First-principles data

Within DFT (PBEsol), neutral V_Au in tetragonal RuAuZn2 [P4/mmm, no. 123] (32 atoms per supercell) is found to have a density of electronic states g(E) within roughly 0.4 eV on either side of the Fermi level of 0.456 states/eV per atom.
rhombohedral Sc4Ru2GaSn [R-3m, no. 166] was studied in DFT (PBEsol), where its density of electronic states g(E) within roughly 0.4 eV on either side of the Fermi level equals 0.512 states/eV per atom.
hexagonal dinickel germanide [P63/mmc, no. 194] was studied in BLYP, where its density of electronic states g(E) within roughly 0.4 eV on either side of the Fermi level equals 0.562 states/eV per atom.
Within HSE06 hybrid DFT, neutral V_Ge in hexagonal Y2Co3Ge [P63/mmc, no. 194] (36 atoms per supercell) is found to have a density of electronic states g(E) within roughly 0.4 eV on either side of the Fermi level of 0.322 states/eV per atom, a spin polarization P close to the Fermi level of 4.63 %, a total spin magnetic moment of the cell of 25.94 μ_B and a maximum spin magnetic moment on a single atom of 1.913 μ_B.
Within vdW-DF-cx, rhombohedral Zr2IrCo3 [R-3m, no. 166] is found to have a density of electronic states g(E) within roughly 0.4 eV on either side of the Fermi level of 1.210 states/eV per atom.
Within HISS, Ga_Sn (site 3 of 6) in triclinic AuCuSn2 [P1, no. 1] (substituted fraction x = 1/12) is found to have a density of electronic states g(E) within roughly 0.4 eV on either side of the Fermi level of 0.290 states/eV per atom.
Within HSE06 hybrid DFT, neutral Si_i in tetragonal CaZn4Si3 [P4/mmm, no. 123] (32 atoms per supercell) is found to have a density of electronic states g(E) within roughly 0.4 eV on either side of the Fermi level of 0.177 states/eV per atom.
MnZn [Pm-3m] was studied in DFT (PBEsol), where its density of electronic states g(E) within roughly 0.4 eV on either side of the Fermi level equals 0.607 states/eV per atom, its spin polarization P close to the Fermi level equals -42.57 %, its maximum spin magnetic moment on a single atom equals 2.806 μ_B, its magnetocrystalline anisotropy energy (positive for an easy axis) equals 0.000 meV/atom, its MAE density (easy axis if positive) equals 0.000 MJ/m³ and its orbital part of the moment on the most strongly magnetic element equals 0.009 μ_B. Experiment gives MnZn (Pm-3m) a magnetic anisotropy constant of 0.005 MJ/m³ (β1, CsCl type, 83 K, preliminary value). Experiment gives Mn0.50Zn0.50 (alloy, β1, CsCl type, Pm-3m) an ordered moment of 3.4 μB (for Mn, canted, total Mn moment, neutron diffraction).
Within DFT-LDA, neutral V_Ti (site 1 of 2) in rhombohedral Ti2AlN [R3m, no. 160] (28 atoms per supercell) is found to have a density of electronic states g(E) within roughly 0.4 eV on either side of the Fermi level of 0.478 states/eV per atom.
Lu_Zr in rhombohedral Ti2ZrMoC4 [R3m, no. 160] (substituted fraction x = 1/4) was studied in r2SCAN meta-GGA, where its density of electronic states g(E) within roughly 0.4 eV on either side of the Fermi level equals 0.244 states/eV per atom.
hexagonal Mg4IrPdGe2 [P-6m2, no. 187] was studied in TM, where its density of electronic states g(E) within roughly 0.4 eV on either side of the Fermi level equals 0.194 states/eV per atom.
Neutral V_Mn in tetragonal ZrMnGa5 [P4/mmm, no. 123] (28 atoms per supercell) was studied in r2SCAN meta-GGA, where its density of electronic states g(E) within roughly 0.4 eV on either side of the Fermi level equals 0.375 states/eV per atom, its spin polarization P close to the Fermi level equals -2.22 %, its total spin magnetic moment of the cell equals 8.094 μ_B and its maximum spin magnetic moment on a single atom equals 2.993 μ_B.
Within DFT (PBEsol), hexagonal Sc3Sn4Si [P-6, no. 174] is found to have a density of electronic states g(E) within roughly 0.4 eV on either side of the Fermi level of 0.620 states/eV per atom.
Within optB88-vdW, triclinic La3Ni3Au3Sn5Sb [P1, no. 1] (near configuration) is found to have a density of electronic states g(E) within roughly 0.4 eV on either side of the Fermi level of 0.438 states/eV per atom.
Neutral V_Ir in orthorhombic Y3Ir2Pd [Cmmm, no. 65] (24 atoms per supercell) was studied in DFT (PBEsol), where its density of electronic states g(E) within roughly 0.4 eV on either side of the Fermi level equals 0.498 states/eV per atom.
Within r2SCAN meta-GGA, ScIn2Te4 [Imma] is found to have a density of electronic states g(E) within roughly 0.4 eV on either side of the Fermi level of 0.399 states/eV per atom.
Bi_Sb in tetragonal Y2Sc2CSb2 [I4/mmm, no. 139] (substituted fraction x = 1/10) was studied in r2SCAN meta-GGA, where its density of electronic states g(E) within roughly 0.4 eV on either side of the Fermi level equals 0.703 states/eV per atom.
tetragonal Zr5Ni4Al [P4/m, no. 83] was studied in OFR2, where its density of electronic states g(E) within roughly 0.4 eV on either side of the Fermi level equals 0.773 states/eV per atom.
Within WC, tetragonal Au4In5Sn3 [I-42m, no. 121] is found to have a density of electronic states g(E) within roughly 0.4 eV on either side of the Fermi level of 0.358 states/eV per atom.
Re_Nb in tetragonal NbRh [P4/mmm, no. 123] (substituted fraction x = 1/16) was studied in DFT (PBEsol), where its density of electronic states g(E) within roughly 0.4 eV on either side of the Fermi level equals 0.798 states/eV per atom.
Within GFN1-xTB (tight binding), As_Si (site 7 of 11) in monoclinic Si11C3 [Cm, no. 8] (substituted fraction x = 1/33) is found to have a density of electronic states g(E) within roughly 0.4 eV on either side of the Fermi level of 0.142 states/eV per atom.
Within DFT-LDA, C14 TaCo2 is found to have a density of electronic states g(E) within roughly 0.4 eV on either side of the Fermi level of 1.487 states/eV per atom, a spin polarization P close to the Fermi level of -8.21 % and a maximum spin magnetic moment on a single atom of 0.660 μ_B.
Zn_Sn (4-fold site) in orthorhombic La2Cu4AlSn3 [C222, no. 21] (substituted fraction x = 1/9) was studied in r2SCAN+SOC, where its density of electronic states g(E) within roughly 0.4 eV on either side of the Fermi level equals 0.393 states/eV per atom.
hexagonal MoReSn2S8 [P-6m2, no. 187] was studied in TASK, where its density of electronic states g(E) within roughly 0.4 eV on either side of the Fermi level equals 0.198 states/eV per atom.
Au_Ag in tetragonal Mg5RhAg [P4/mmm, no. 123] (substituted fraction x = 1/4) was studied in LAK, where its density of electronic states g(E) within roughly 0.4 eV on either side of the Fermi level equals 0.374 states/eV per atom.
C_N (site 3 of 5) in trigonal InGa5N5Sb [P3m1, no. 156] (substituted fraction x = 1/15) was studied in r2SCAN meta-GGA, where its density of electronic states g(E) within roughly 0.4 eV on either side of the Fermi level equals 0.155 states/eV per atom.
Within MS1, Bi_Ti (11-fold site) in omega-titanium (substituted fraction x = 1/36) is found to have a density of electronic states g(E) within roughly 0.4 eV on either side of the Fermi level of 1.068 states/eV per atom.
cubic V6IrAl [Pm-3, no. 200] was studied in DFT-LDA, where its density of electronic states g(E) within roughly 0.4 eV on either side of the Fermi level equals 1.017 states/eV per atom.
Within r2SCAN meta-GGA, neutral Si_Ge (14-fold site) in monoclinic Ta2WGe3Si3 [C2, no. 5] (27 atoms per supercell) is found to have a density of electronic states g(E) within roughly 0.4 eV on either side of the Fermi level of 0.272 states/eV per atom.
orthorhombic SrLaTi2O6 [Pmn21, no. 31] was studied in DFT (PBEsol), where its density of electronic states g(E) within roughly 0.4 eV on either side of the Fermi level equals 0.286 states/eV per atom.
A neutral V-on-W antisite (site 2 of 2) in V2W3N5 [P-6m2] (40-atom cell) was studied in DFT-LDA, where its density of electronic states g(E) within roughly 0.4 eV on either side of the Fermi level equals 0.422 states/eV per atom.
Neutral V_Sn (site 4 of 8) in trigonal Au3Cu4InSn8 [P3m1, no. 156] (48 atoms per supercell) was studied in r2SCAN meta-GGA, where its density of electronic states g(E) within roughly 0.4 eV on either side of the Fermi level equals 0.391 states/eV per atom.